Simulation summary

La,Sc-codoped polar orthorhombic (Pca2_1) ZrO$_{2}$ with La on 6.25% and Sc on 6.25% of the cation sites and compensating vacancies on 3.12% of the O sites (zero stress, single Zr$_{28}$La$_{2}$Sc$_{2}$O$_{62}$ SQS, single domain, axis 1 ∥ long axis, axis 3 ∥ P (fluorite reference)) was studied in r²SCAN+rVV10 (remark: a more distorted form of the stress-free polar phase is lower), where its clamped-ion piezoelectric constant e33 equals 0.55 C/m2, its ion-relaxation contribution to e33 equals -2.00 C/m2 and its clamped-ion elastic constant C33 equals 406 GPa.

Within BEEF-vdW on rev-vdW-DF2 geometries, an ordered monolayer of the alcohol C4H10O (R-OH → RO* + H*, R = butyl, H* on a surface anion) on pristine (100) face of MgO (remark: not checked against measurements; a small difference, which magnifies errors; at one density or more, protons moved, so the layer isn't quite the equation's product) is found to have a ΔE$_{rxn}$ per additional molecule for a coverage change from 3.25 to 3.79 nm⁻² (exothermic if negative) of -0.6 eV and a ΔE$_{rxn}$ per additional molecule for a coverage change from 3.79 to 4.55 nm⁻² (exothermic if negative) of -1.1 eV.

Within DFT (r2SCAN), the Si adatom on Ni/Si-terminated δ-Ni2Si(001) (non-reconstructed surface, lowest-γ termination) (remark: not checked against measurements; its lowest form is Ni vacancy plus Si adatom plus Ni adatom; this ideal face wouldn't be stable in equilibrium) is found to have a Vineyard attempt frequency across [010] of 9.0 THz and an imaginary frequency at the top of the migration barrier across [010], given as a positive number of 2.8 THz.

Within DFT (r2SCAN), an extra Bi atom in amorphous Ru50Ta50 (relaxed from the largest voids, mean over sites) (remark: this method missed its lab check; a learned potential made the glass; some hops don't start from their lowest state; single hops understate the barrier to diffusion) is found to have a single-hop diffusion barrier, easiest hop of 1.04 eV.

Within RPBE, zirconium monocarbide [Fm$\bar{3}$m, cubic] (tensile axis ∥ [111], all other σ$_{ij}$ = 0) (remark: past the first instability in r2SCAN) is found to have a tensile Cauchy stress σ at a strain of 17.5% of 53.7 GPa, a tensile Cauchy stress σ at a strain of 20% of 58.4 GPa, a tensile Cauchy stress σ at a strain of 22.5% of 62.3 GPa, a tensile Cauchy stress σ at a strain of 25% of 65.6 GPa, a tensile Cauchy stress σ at a strain of 27.5% of 68.1 GPa and a tensile Cauchy stress σ at a strain of 30% of 70.0 GPa.

An In atom (bonded to 5 O; to 6 O without the defect; 2.48 Å from the defect) at an O vacancy (charge 0; the missing O was bonded to 4 In; nearest metals In at 1.7 Å, In at 2.0 Å, In at 2.5 Å, In at 2.9 Å and Zn at 3.7 Å) in a-In–Ga–Zn–O with cation ratio In:Ga:Zn = 10:1:1 was studied in DFT (r2SCAN) (remark: such values missed their lab check, which had only other elements; a learned potential made the glass), where its C_Q(¹¹⁵In) equals 315 MHz and its quadrupolar asymmetry parameter η$_{Q}$ equals 0.50.

Within r²SCAN+rVV10, wurtzite GaN co-doped with Zn (8.33% of cation sites) and Hf (8.33% of cation sites) ((0001) film, in-plane biaxial strain 0%, a single quasi-random Ga$_{40}$Zn$_{4}$Hf$_{4}$N$_{48}$ configuration, best (lowest) unconstrained path found for reversing P in 48 f.u.) is found to have a transition-state cell volume normalised by the number of cation sites of 23.69 Å³, a c/a ratio in the transition-state geometry of 1.639 and a theoretical band gap E$_{g}$ (at the transition state) of 1.91 eV.

Ta on Hf's site in HfZrO4 [Pc] (net spin 2 μB at charge -1 and 1 μB at charge -2) was studied in DD-r²SCAN (remark: one charge is never the lowest (negative U); such values missed their lab check), where its vertical absorption energy for exciting an electron from the defect at charge -2 to the conduction band equals 2.26 eV.